non-crystalline SiO2 with 4.1 surface OH groups per square nanometer, MoCl5 adsorbed on a full inhibitor layer of trimethoxy(phenyl)silane (bound by SiPh(OMe)3 + H* → SiC8H11O2* + CH4O; 2.1 per nm²), 1.45 nm² cell, gas at 10 Pa
functional: transition-state theory on optB88-vdW//r²SCAN+rVV10
remark: not checked against measurements; one patch of a glass that a learned potential made; the slab has a lower form; with estimated vibrations
log10 θ_mol,eq (fractional, non-reactive) at 400 °C: -7.1

bare tungsten(110), tetrakis(dimethylamido)molybdenum adsorbed on a full inhibitor layer of aniline (bound by aniline → C6H6N* + ½ H2; 2.0 per nm²), 1.48 nm² cell, gas at 10 Pa
functional: transition-state theory on rev-vdW-DF2//r²SCAN+rVV10
remark: not checked against measurements; with estimated vibrations
log10 θ_mol,eq (fractional, non-reactive) at 250 °C: -7.6

NH2/NH-terminated amorphous Si3N4 (4.3 NH2/nm², 4.3 NH/nm²), Mo(CO)6 adsorbed on a full inhibitor layer of butyltrihydroxysilane (bound by Si(nBu)(OH)3 + NH2* → SiC4H11O3* + NH3; 3.4 per nm²), less one molecule per cell,, 1.16 nm² cell, gas at 10 Pa
functional: transition-state theory on HSE06-D3(BJ)//r²SCAN+rVV10
remark: not checked against measurements; one patch of a glass that a learned potential made; the reference layer relaxed to a lower form; the slab has a lower form; with estimated vibrations
log10 θ_mol,eq (fractional, non-reactive) at 250 °C: -5.0

bare Ru(0001), (diisopropylamino)silane adsorbed on a full inhibitor layer of aniline (bound by aniline → C6H6N* + ½ H2; 1.9 per nm²), 1.57 nm² cell, gas at 10 Pa
functional: transition-state theory on r²SCAN+rVV10
remark: not checked against measurements; with estimated vibrations
log10 θ_mol,eq (fractional, non-reactive) at 250 °C: 0.0

amorphous Al2O3 with 7.2 OH per nm², tetrakis(dimethylamido)molybdenum adsorbed on a full inhibitor layer of (dimethylamino)trimethylsilane (bound by SiMe3(NMe2) + H* → SiC3H9* + C2H7N; 2.7 per nm²), 1.11 nm² cell, gas at 10 Pa
functional: transition-state theory on r²SCAN+rVV10
remark: not checked against measurements; one patch of a glass that a learned potential made; the slab has a lower form; with estimated vibrations
log10 θ_mol,eq (fractional, non-reactive) at 250 °C: -9.3

non-crystalline HfO2 with 6.7 surface OH groups per square nanometer, methoxo(methyl)bis(methylcyclopentadienyl)hafnium adsorbed on a full inhibitor layer of aniline (bound by aniline + OH* → C6H6N* + H2O; 4.2 per nm²), 1.19 nm² cell, gas at 10 Pa
functional: transition-state theory on optB88-vdW//r²SCAN+rVV10
remark: not checked against measurements; one patch of a glass that a learned potential made; with estimated vibrations
log10 θ_mol,eq (fractional, non-reactive) at 250 °C: -6.0

hydroxylated m-ZrO2(-111) surface (4.5 bridging OH/nm²), bis(ethylcyclopentadienyl)ruthenium adsorbed on a full inhibitor layer of butanal (bound by butanal + H* → C4H9O*; 3.0 per nm²), 1.33 nm² cell, gas at 10 Pa
functional: transition-state theory on rev-vdW-DF2//r²SCAN+rVV10
remark: not checked against measurements; with estimated vibrations
log10 θ_mol,eq (fractional, non-reactive) at 250 °C: -9.9

amorphous WO3 with 4.1 OH per nm² (a model of tungsten's native oxide), MoCl5 adsorbed on a full inhibitor layer of bis(dimethylamino)dimethylsilane (bound by SiMe2(NMe2)2 + 2 H* → SiC4H13N* + C2H7N; 2.0 per nm²), less one molecule per cell,, 1.46 nm² cell, gas at 10 Pa
functional: transition-state theory on HSE06-D3(BJ)//r²SCAN+rVV10
remark: not checked against measurements; one patch of a glass that a learned potential made; with estimated vibrations
log10 θ_mol,eq (fractional, non-reactive) at 400 °C: -0.3

bare copper(111), tetrakis(dimethylamido)hafnium adsorbed on a full inhibitor layer of methanethiol (bound by MeSH → CH3S* + ½ H2; 6.1 per nm²), less one molecule per cell,, 1.48 nm² cell, gas at 10 Pa
functional: transition-state theory on r²SCAN+rVV10
remark: not checked against measurements; the inhibitors move aside, over an unknown barrier; with estimated vibrations
log10 θ_mol,eq (fractional, non-reactive) at 250 °C: -11.7

bare molybdenum(110), Mo(CO)6 adsorbed on a full inhibitor layer of CF3COOH (bound by CF3COOH → C2OF3* + O* + ½ H2; 3.9 per nm²), 1.54 nm² cell, gas at 10 Pa
functional: transition-state theory on optB88-vdW//r²SCAN+rVV10
remark: not checked against measurements; with estimated vibrations
log10 θ_mol,eq (fractional, non-reactive) at 250 °C: -6.1

clean TiN(100), MoCl5 adsorbed on a full inhibitor layer of ethanol (bound by EtOH → C2H5O* + ½ H2; 6.7 per nm²), 1.78 nm² cell, gas at 10 Pa
functional: transition-state theory on r²SCAN+rVV10
remark: not checked against measurements; each molecule is taken to wait as the bound ion; the adsorbed precursor is ionized, so this holds only at about one per cell; with estimated vibrations
log10 θ_mol,eq (fractional, non-reactive) at 400 °C: -2.0

non-crystalline Ta2O5 with 4.7 surface OH groups per square nanometer, trimethoxy(propyl)silane adsorbed, 1.27 nm² cell, gas at 10 Pa
functional: transition-state theory on r²SCAN+rVV10
remark: not checked against measurements; one patch of a glass that a learned potential made; the slab has a lower form
log10 θ_mol,eq (fractional, non-reactive) at 250 °C: -2.8